Within GGA-PBEsol, MgPt₂Ta (Fm3̄m) is found to have a density of 15.35 g/cm³, a mean distance to the nearest neighbour of 2.755 Å, a lattice constant a of 6.363 Å and a mean distance from the Pt site to its 8 nearest neighbours of 2.755 Å.